Computed values

conversion of surface-bound cyclo[CCH<sub>2</sub>CH<sub>2</sub>CHCCH<sub>2</sub>CH<sub>2</sub>CH] to cyclo[CCH<sub>2</sub>CH<sub>2</sub>CHCCHCH<sub>2</sub>CH] by O adatoms, with OH* as co-product, on Ir(111) | rev-vdW-DF2 | C-H bond length in the transition state (breaking bond) 1.45 Å | length of the forming H-O bond in the transition state 1.46 Å | modulus of the imaginary harmonic frequency of the transition structure on a rigid slab 1382 1/cm | Bader charge on the adsorbate in the transition state (net) -0.99 e | zero-point energy correction to the forward activation energy -0.15 eV